DFT results

(11$\bar{2}$0)-oriented rhombohedral ZnSnSbBi surface in R3m, rhombohedral, 4.5 Å thick layer by DFT (r2SCAN) → average distance from each atom to its closest neighbor 2.710 Å, z$_{max}$ − z$_{min}$ of the slab's atomic positions 3.200 Å, minimum interatomic distance 2.690 Å